Computed values

amorphous Na2Si2O5, reaction Na-O + HF → Na-F + H-O of one molecule with one Na-O bond, at one 2.55 Å bond picked for a low transition state, with the attacked Na bonded to 5 O, and the leaving O to 1 Si and 3 Na at angles of 84°, 89° and 161° to the bond, before the molecule comes by r²SCAN+rVV10 (remark: a learned potential made the glass) => q_Bader(attacked Na) 0.88 e, Bader charge of the leaving oxygen -1.61 e